First-principles data

With HLE16, we obtain for RbC₂O₂ (C2/m) (using the CsC₂O₂ cell parameters) an average high-frequency dielectric constant of 2.119 and a long-wavelength refractive index n∞ averaged over polarisation directions of 1.456.
With LDA, we obtain for Pt₂InZn (Pmmm) a D(E) averaged from about 0.2 eV below to about 0.2 eV above EF of 0.243 states/eV per atom.
With LAK, we obtain for La2PdCuGe2 (P-6m2) a D(E) averaged from about 0.2 eV below to about 0.2 eV above EF of 0.472 states/eV per atom.
With r²SCAN+SOC, we obtain for Cu₂Ge₄Sb₅As (Cm) a D(E) averaged from about 0.4 eV below to about 0.4 eV above EF of 0.140 states/eV per atom.